Computed values

With r2SCAN+rVV10//rev-vdW-DF2, we obtain for the reaction HI* → H* + I* on Rh(111) precovered with 1.9 (MeCp) per nm² (1.57 nm² cell) (remark: not checked against measurements; a bond is so stretched that an adsorbate may be little more than its pieces; includes a transfer of charge that depends on the cell, and is probably overstated; the slab's lower magnetic state isn't used) a Δ_rE for separately adsorbed species of -2.19 eV.
Calculations on Co(tmeda)Cl2* + SiH3* → Co(tmeda)Cl* + SiH3Cl* on the Si-terminated CoSi2(111) surface (tmeda: tetramethylethylenediamine) with rev-vdW-DF2 (remark: this method puts whole depositions too far uphill) yield a Δ_rE for separately adsorbed species of 0.20 eV.
Calculations on the etch step (*Ge)2(*GeH)Ge• + FNO(g) → (*Ge)2(*GeH)GeF + NO(g) (the dangling bond taking F from FNO) on hydrogen-passivated Ge(100)-2×1 surface with one hydrogen atom on each dimer atom (1.28 nm² surface cell) with HSE06-D3(BJ)//r2SCAN+rVV10 with a ωB97M-V cluster correction (remark: not checked against measurements) yield an E(separated products) − E(separated reactants) of -2.20 eV, a reaction energy before product desorption (relative to isolated reactants) of -2.38 eV and an energy required to desorb the volatile reaction product of 0.18 eV.
Calculations on HCOOH* → CHOH* + O* on acac-precovered Ir(111) (1.9 acac/nm²) (1.61 nm² cell, acac: acetylacetonate) with optB88-vdW//rev-vdW-DF2 (remark: not checked against measurements) yield a Δ_rE for separately adsorbed species of 0.23 eV.
Calculations on the reaction Se-Se + HCl → Se-Cl + H-Se of one molecule with one Se-Se bond in As2Se3 in the amorphous state (one bond chosen as typical (2.35 Å), attacked Se coordinated by 1 Se and 1 As, leaving Se by 1 Se and 1 As, angle to the bond 103°) with rev-vdW-DF2 on r2SCAN+rVV10 geometries (remark: the same calculation in r2SCAN+rVV10 missed its lab check on reaction energies; a learned potential made the glass) yield a Δ_rE relative to the infinitely separated molecule and glass, negative if exoergic of 1.07 eV.
With optB88-vdW//rev-vdW-DF2, we obtain for the loss of one H atom from adsorbed CH3CH2OH to the Ru(0001) surface, leaving CH3CH2O* and H*, at a CO precoverage of 9.8 per nm² (surface cell area 1.02 nm²) (remark: not checked against measurements) a Δ_rE for separately adsorbed species of -0.30 eV.
With rev-vdW-DF2, we obtain for the elementary step CNH2* + * → NH2* + C* on Pt(111) (remark: not checked against measurements) a Δ_rE for separately adsorbed species of 0.79 eV.
With r2SCAN+rVV10, we obtain for the reaction Hf-O + HCl → Hf-Cl + H-O of one molecule with one Hf-O bond in HfAl2O5 in the amorphous state (at one 3.89 Å bond picked for a low transition state and for a low product, with the attacked Hf bonded to 6 O, and the leaving O to 1 Al and 2 Hf at angles of 64°, 67° and 134° to the bond) (remark: this method missed its lab check on reaction energies; a learned potential made the glass; other bonds change too; the search is unsure in glasses with a metal; the molecule falls apart with no barrier; the attacked bond doesn't fully break; counted from a lower form of the glass) a Δ_rE relative to the infinitely separated molecule and glass, negative if exoergic of -0.77 eV.
Calculations on the reaction Ni(tmeda)Cl2* + Al(N(CH3)2)2* → Ni(tmeda)Cl* + Al(N(CH3)2)2Cl* on Al-terminated Ni2Al3(10-11) (tmeda: tetramethylethylenediamine) with rev-vdW-DF2 (remark: this method puts whole depositions too far uphill) yield a Δ_rE for separately adsorbed species of -0.95 eV.
Calculations on SiH4* → SiH3* + H* over Si-terminated tetragonal MoSi2(112) in the presence of 1.8 C6H6 per nm² (surface cell area 1.65 nm²) with optB88-vdW//rev-vdW-DF2 (remark: not checked against measurements; an adsorbed state may be short-lived) yield a Δ_rE for separately adsorbed species of -0.63 eV.
With r2SCAN on r2SCAN+rVV10 geometries, we obtain for the reaction Zn-O + NH3 → Zn-NH2 + H-O of one molecule with one Zn-O bond in ZnSnO3 in the amorphous state (one Zn–O bond (2.01 Å, chosen for a low saddle-point energy), Zn under attack 4-fold coordinated by O, leaving O shared by 2 Sn and 1 Zn at 98° and 132° to the bond) (remark: the same calculation in r2SCAN+rVV10 missed its lab check on reaction energies; a learned potential made the glass; other bonds change too; the search is unsure in glasses with a metal; the energy may include a settling of the glass) a Δ_rE relative to the infinitely separated molecule and glass, negative if exoergic of 0.86 eV.
Calculations on the reaction Zr(CH3O)(MeCp)2(CH3)* → Zr(CH3O)(MeCp)2* + CH3* on Al-terminated D023-ZrAl3(110) with optB88-vdW//rev-vdW-DF2 (remark: this method puts whole depositions too far uphill) yield a Δ_rE for separately adsorbed species of -0.71 eV.
Calculations on MoF4* → MoF3* + F* on Si-terminated Mo3Si(110) with 17.7 Si/nm² preadsorbed (surface cell area 1.35 nm²) with rev-vdW-DF2 (remark: this method puts whole depositions too far uphill; the surface itself rearranges; an adsorbed state may be short-lived; the search may have missed a lower arrangement of the layer) yield a Δ_rE for separately adsorbed species of -1.45 eV.
Calculations on the etch step *Ni + *I → NiI(g) (the Ni is an adatom, and takes I from the terrace) on Ni(111) with a terrace I coverage of 1.2 nm⁻² (0.83 nm² surface cell) with r2SCAN+rVV10 (remark: not checked against measurements; the open-shell product is less sure) yield an energy of reaction with the products at infinite separation of 3.85 eV, a desorption energy of the gaseous reaction product of 3.79 eV and a desorption energy of the gaseous product from its lowest adsorbed form found of 3.90 eV.
Calculations on the reaction HfCpCl3* → Hf(cyclo[CCHCHCHCH])Cl3* + H* on Si-terminated HfSi(210) (axes b < c < a) with RPBE//rev-vdW-DF2 (remark: this method puts whole depositions too far uphill; an adsorbate's ring lies on the surface, and has nearly left its metal) yield a Δ_rE for separately adsorbed species of 0.54 eV.
With r2SCAN+rVV10//rev-vdW-DF2, we obtain for the reaction CoCp(CO)2* → Co(CO)2* + (Cp)* on Co(0001) (remark: this method puts whole depositions too far uphill; its magnetic state may differ from rev-vdW-DF2's) a Δ_rE for separately adsorbed species of 0.06 eV.